First-principles data

Compound; System; Theory; Remark; Result
La-substituted polar orthorhombic Hf₀.₅Zr₀.₅O₂ with La on 6.25% of cation sites and 1.56% of the O sites vacant to compensate it; (001) film, 0% biaxial strain, Hf₁₅Zr₁₅La₂O₆₃ SQS cell, homogeneous polarization switching with polar and spacer layers interchanged; LDA; not checked against measurements; "switching barrier E_b 43.6 meV per formula unit; end-point energy difference of the switching path (final minus initial) at fixed dopant arrangement 29.0 meV per formula unit; half the switched polarization along c 42.6 μC/cm2"
polar orthorhombic (Pca21) ZrO2 with Ge on 6.25% of the cation sites; (111) film at -2% biaxial strain, one quasi-random Zr30Ge2O64 cell, uniform polarization reversal with oxygen crossing the cation planes, through Pbcm; r²SCAN+rVV10; not checked against measurements; "switching barrier E_b 115.3 meV per formula unit; end-point energy difference of the switching path (final minus initial) at fixed dopant arrangement -11.6 meV per formula unit; half the switched polarization along c 74.7 μC/cm2; spontaneous polarization in the film thickness direction 44.8 μC/cm2"
charge-compensated La/Ti co-doped polar orthorhombic ZrO₂ (Pca2_1) with La on 6.25% and Ti on 3.12% of cation sites and vacancies on 1.56% of O sites; zero stress, single Zr₂₉La₂TiO₆₃ SQS cell, homogeneous polarization switching with polar and spacer layers interchanged; LDA; not checked against measurements; "switching barrier E_b 19.6 meV per formula unit; end-point energy difference of the switching path (final minus initial) at fixed dopant arrangement 1.8 meV per formula unit; half the switched polarization along c 49.2 μC/cm2"
charge-compensated La/Si co-doped polar orthorhombic Hf₀.₅Zr₀.₅O₂ (Pca2_1) with La on 6.25% and Si on 3.12% of cation sites and vacancies on 1.56% of O sites; σ = 0, Zr₁₅Hf₁₄La₂SiO₆₃ SQS (one configuration), homogeneous P reversal through P4_2/nmc; LDA; "not checked against measurements; includes an atom's hop to another site"; "switching barrier E_b 27.6 meV per formula unit; end-point energy difference of the switching path (final minus initial) at fixed dopant arrangement -11.9 meV per formula unit; half the switched polarization along c 48.0 μC/cm2"
HfO₂ (polar orthorhombic, No. 29) doped with Gd on 3.12% of cation sites and F on 1.56% of anion sites; zero stress, single Hf₃₁GdO₆₃F SQS, homogeneous polarization switching via Pbcm, O ions crossing the cation planes; r²SCAN+rVV10; not checked against measurements; "switching barrier E_b 163.1 meV per formula unit; end-point energy difference of the switching path (final minus initial) at fixed dopant arrangement -0.1 meV per formula unit; half the switched polarization along c 66.9 μC/cm2"
charge-compensated Al/Ti co-doped polar orthorhombic HfO₂ (Pca2_1) with Al on 12.5% and Ti on 6.25% of cation sites and vacancies on 3.12% of O sites; zero stress, single Hf₂₆Al₄Ti₂O₆₂ SQS, homogeneous polarization switching via Pbcm, O ions crossing the cation planes; r2SCAN; "not checked against measurements; the polar phase is strongly distorted"; "switching barrier E_b 183.3 meV per formula unit; end-point energy difference of the switching path (final minus initial) at fixed dopant arrangement 32.9 meV per formula unit; half the switched polarization along c 89.0 μC/cm2"
Zn-Ti co-doped wurtzite GaN with 8.33% Zn and 8.33% Ti on the cation sites; 0 GPa, one Ga₄₀Zn₄Ti₄N₄₈ quasirandom supercell, lowest of the unconstrained ferroelectric switching paths found, 48 formula units; r²SCAN+rVV10; not checked against measurements; switching barrier E_b 104.5 meV per formula unit
wurtzite-structure Al₀.₈₃Sc₀.₁₇N with 2.08% of its cation sites occupied by In; unstressed, one Al₃₉Sc₈InN₄₈ SQS, uniform polarity inversion across the flat-layer hexagonal state; r2SCAN; not checked against measurements; "switching barrier E_b 171.8 meV per formula unit; end-point energy difference of the switching path (final minus initial) at fixed dopant arrangement 1.4 meV per formula unit; half the switched polarization along c 124.1 μC/cm2"
wurtzite-structure Al₀.₇₅Sc₀.₂₅N with 16.7% of its cation sites occupied by La; (0001) film, -3% biaxial strain, Al₂₈Sc₁₂La₈N₄₈ SQS cell, homogeneous polarization switching via the h-BN-like structure; LDA; not checked against measurements; "switching barrier E_b 403.1 meV per formula unit; end-point energy difference of the switching path (final minus initial) at fixed dopant arrangement -4.7 meV per formula unit; half the switched polarization along c 121.2 μC/cm2"
polar orthorhombic HfO₂ with both Si substitution (6.25% of cation sites) and uncompensated O-site vacancies (3.12% of O sites); zero stress, single Hf₃₀Si₂O₆₂ SQS, homogeneous polarization switching via Pbcm, O ions crossing the cation planes; LDA; not checked against measurements; "switching barrier E_b 183.8 meV per formula unit; end-point energy difference of the switching path (final minus initial) at fixed dopant arrangement 36.7 meV per formula unit; half the switched polarization along c 76.7 μC/cm2"
wurtzite-structure Al₀.₇₅Sc₀.₂₅N with 16.7% of its cation sites occupied by Ga; unstressed, one Al₂₈Sc₁₂Ga₈N₄₈ SQS, uniform polarity inversion across the flat-layer hexagonal state; PBEsol; not checked against measurements; "switching barrier E_b 131.9 meV per formula unit; end-point energy difference of the switching path (final minus initial) at fixed dopant arrangement 4.0 meV per formula unit"
wurtzite AlN with Sc on 33.3% of the cation sites; (0001) film at +2% biaxial strain, one quasi-random Al32Sc16N48 cell, uniform polarization reversal through the layered hexagonal structure; PBEsol; not checked against measurements; "switching barrier E_b 76.2 meV per formula unit; end-point energy difference of the switching path (final minus initial) at fixed dopant arrangement 1.3 meV per formula unit"
polar orthorhombic (Pca21) ZrO2 with Gd on 6.25% of the cation sites and compensating vacancies on 1.56% of the O sites; (111) film at +1% biaxial strain, one quasi-random Zr30Gd2O63 cell, uniform polarization reversal with oxygen crossing the cation planes, through Pbcm; PBEsol; not checked against measurements; "switching barrier E_b 153.4 meV per formula unit; end-point energy difference of the switching path (final minus initial) at fixed dopant arrangement 7.0 meV per formula unit; half the switched polarization along c 68.6 μC/cm2"
wurtzite AlN with 25% In on the cation sublattice, the In atoms occupying only every other basal plane; stress-free Al₃₆In₁₂N₄₈ supercell, coherent polarization reversal via the layered hexagonal structure; r²SCAN+rVV10; not checked against measurements; "switching barrier E_b 382.7 meV per formula unit; end-point energy difference of the switching path (final minus initial) at fixed dopant arrangement 0.1 meV per formula unit; half the switched polarization along c 130.7 μC/cm2"
wurtzite-structure Al₀.₇₅Sc₀.₂₅N with 8.33% of its cation sites occupied by Y; (0001)-oriented film at 0% biaxial strain, single Al₃₂Sc₁₂Y₄N₄₈ special quasirandom structure, lowest unconstrained polarization-switching path found for 48 formula units; LDA; not checked against measurements; switching barrier E_b 64.8 meV per formula unit
scandium-doped wurtzite GaN (41.7% of cation sites) with dopants filling consecutive basal planes in turn; stress-free Ga₂₈Sc₂₀N₄₈ supercell, coherent polarization reversal via the layered hexagonal structure; r²SCAN+rVV10; not checked against measurements; "switching barrier E_b 151.2 meV per formula unit; end-point energy difference of the switching path (final minus initial) at fixed dopant arrangement -2.9 meV per formula unit"